Compound & Space group & Theory & Result \\
\hline
orthorhombic AlLu2Si2 & Immm, #71 & DFT-r2SCAN & number of electrons in occupied 5d states per Lu atom 2.4; mean energy of the filled lutetium 5d states measured from the Fermi level -2.38 eV; number of electrons in occupied 4f states per Lu atom 14; mean energy of the filled lutetium 4f states measured from the Fermi level -4.52 eV; number of electrons in occupied 3p states per Al atom 2.2; mean energy of the filled aluminum 3p states measured from the Fermi level -3.70 eV \\
monoclinic I8Mn2Te & C2/m, #12 & r2SCAN+U+rVV10 & number of electrons in occupied 3d states per Mn atom 5.3; barycentre of the filled part of the Mn 3d band referenced to the valence band edge Ev -3.83 eV; number of electrons in occupied 5s states per Te atom 2.0; barycentre of the filled part of the Te 5s band referenced to the valence band edge Ev -11.73 eV; number of electrons in occupied 5p states per Te atom 3.3; number of electrons in occupied 5p states per I atom 5.3 \\
monoclinic GeLa2Zn2 & C2/m, #12 & DFT-r2SCAN & number of electrons in occupied 5d states per La atom 2.4; mean energy of the filled lanthanum 5d states measured from the Fermi level -1.61 eV; number of electrons in occupied 4f states per La atom 0.1; mean energy of the filled lanthanum 4f states measured from the Fermi level -1.31 eV; number of electrons in occupied 3d states per Zn atom 9.9; mean energy of the filled zinc 3d states measured from the Fermi level -7.25 eV \\
tetragonal Ba4InTe5 & I4, #79 & r2SCAN+rVV10 & number of electrons in occupied 5p states per Ba atom 6.0; barycentre of the filled part of the Ba 5p band referenced to the valence band edge Ev -13.24 eV; number of electrons in occupied 5s states per In atom 1.5; barycentre of the filled part of the In 5s band referenced to the valence band edge Ev -4.09 eV; number of electrons in occupied 5p states per In atom 1.5; number of electrons in occupied 5s states per Te atom 1.8 \\
monoclinic AuBa2Ga & P21/m, #11 & DFT-r2SCAN & number of electrons in occupied 5p states per Ba atom 6.0; mean energy of the filled barium 5p states measured from the Fermi level -14.29 eV; number of electrons in occupied 5d states per Au atom 9.7; mean energy of the filled gold 5d states measured from the Fermi level -4.68 eV; number of electrons in occupied 4s states per Ga atom 1.6; mean energy of the filled gallium 4s states measured from the Fermi level -5.82 eV \\
orthorhombic In2LaMg & Cmcm, #63 & DFT-r2SCAN & number of electrons in occupied 5p states per In atom 2.4; mean energy of the filled indium 5p states measured from the Fermi level -2.21 eV \\
tetragonal Au5GeSn & P4/mmm, #123 & DFT-r2SCAN & number of electrons in occupied 5d states per Au atom 9.7; mean energy of the filled gold 5d states measured from the Fermi level -4.61 eV; number of electrons in occupied 5s states per Sn atom 1.7; mean energy of the filled tin 5s states measured from the Fermi level -7.00 eV; number of electrons in occupied 5p states per Sn atom 2.8; mean energy of the filled tin 5p states measured from the Fermi level -3.96 eV \\
tetragonal Ag3Cl4Cu & I-42m, #121 & r2SCAN+rVV10 & number of electrons in occupied 4d states per Ag atom 9.9; barycentre of the filled part of the Ag 4d band referenced to the valence band edge Ev -3.27 eV; number of electrons in occupied 3d states per Cu atom 9.8; barycentre of the filled part of the Cu 3d band referenced to the valence band edge Ev -0.94 eV; number of electrons in occupied 3p states per Cl atom 5.6; barycentre of the filled part of the Cl 3p band referenced to the valence band edge Ev -4.50 eV \\